Calculated properties

When ordered Sn0.1875Si0.8125 (No. 160) is calculated with PET-OMat-S (machine-learned potential), the minimum optical phonon frequency ω_min at the Γ point (imaginary modes negative) is 36.21 cm-1.
When CoO (P42/mmc) is calculated with MS0 (remark: doubtful), the magnetic moment per atom is 0.50 μ_B/atom.